According to r²SCAN, Y2Rh5P2 (P4/mmm) has a DOS(EF) of 0.36 per eV per atom.

At the HSE06 level, Rb3PaU2S6 (C2/m) shows a calculated Eg of 0.00 eV.

At the r²SCAN level, CaLaIr4Ga4 (P4/mmm) shows a calcium electric field gradient (Vzz) of -3.18 ×10²¹ V/m², an EFG asymmetry (Ca) of 0.00, a magnitude of e²qQ/h at the Ca site of 3.14 MHz, a highest NQR transition frequency for Ca of 0.672 MHz, a lanthanum electric field gradient (Vzz) of -20.2 ×10²¹ V/m² and an EFG asymmetry (La) of 0.00.

At the r²SCAN level, HfZr2Ni2Pd2P4 (Pm) shows a volume-normalised absorption cross-section of a small spherical particle in water over 400–700 nm of 13 μm²/μm³ and a volume-normalised absorption cross-section of a small spherical particle in water over 700–1350 nm of 3.8 μm²/μm³.